Calculated properties

[DFT-PBEsol] NiTi2S4 [Fd-3m]: full-QHA αV/3 at room temperature (PBEsol) = 8.1 ppm/°C, fraction of the positive thermal expansion canceled by negative-Grüneisen modes at room temperature (PBEsol) = 5 %